DFT results

Calculations on rhombohedral K3ScCl6 (R-3) (+0.8% axial strain in the [0001] direction) with GGA-PBEsol yield a softest optical mode frequency at q = 0 (negative if unstable) of 56.50 cm⁻¹.
Calculations on HfScAu8Zn2 (P-1) (at 3 GPa) with MACE-MPA-0 (machine-learned potential) yield a mean atomic volume of 18 Å3/atom.
With r2SCAN-L, we obtain for cubic Cs2AgRhF6 (Fm-3m) a mean atomic volume of 17 Å3/atom.
Calculations on orthorhombic Al2BAs3 (Imm2) (+1% isotropic strain within the (100) plane) with GGA-PBEsol yield a longest Al–neighbour distance in the first coordination sphere of 2.482 Å and a strain component in the direction normal to (100) of -0.496 %.